DFT results

When an In atom (neighbours O at 2.12, 2.17, 2.38, 2.42 and 2.47 Å; nearest metal Ga at 3.01 Å; 2.26 Å from the defect) with the most spin in its sphere at an O vacancy holding one H (charge 0; as H on metal; the missing O was bonded to 2 In, 1 Ga and 1 Zn; nearest metals In at 2.1 Å, Zn at 2.2 Å, In at 2.3 Å, Ga at 3.2 Å and Ga at 3.4 Å) in amorphous InGaZnO4 (cooled at 270 K/ps) is calculated with HSE06 on r2SCAN geometries (remark: not checked against measurements; a learned potential made the glass; it may ionize in a larger cell; this method's Ga and In couplings were 30 to 70% too small in two measured radicals; the isotropic part lacks core polarization; this form is never the stable one in HSE06), the isotropic ¹¹⁵In hyperfine coupling is 7361 MHz, the principal ¹¹⁵In hyperfine value (smallest in size) is 7290 MHz, the principal ¹¹⁵In hyperfine value (middle in size) is 7296 MHz and the principal ¹¹⁵In hyperfine value (largest in size) is 7497 MHz.